DFT results

DD-r2SCANH+SOC gives MgGa2Se3Te (P1) a calculated band gap of 2.9 eV.